At the rev-vdW-DF2 level, the elementary step Al(CH₃)Cl₂* + * → Al(CH₃)Cl* + Cl* on Rh(100) (remark: this method puts whole depositions too far uphill) shows a reaction energy (each species adsorbed separately) of -0.41 eV.
At the RPBE//r²SCAN+rVV10 level, the ligand transfer O* + TaF5 → O-TaF4* + F*, which hands F to a top Si atom (originally bonded to 4 O) on amorphous SiO2 with 1.4 free OH per nm² (1.45 nm² cell) (remark: not checked against measurements; one patch of a glass that a learned potential made; other bonds change too; the site is in a strained three-membered ring; the surface is metastable, as it has a lower form) shows a reaction energy (from the separated reactants to the product) of -1.09 eV.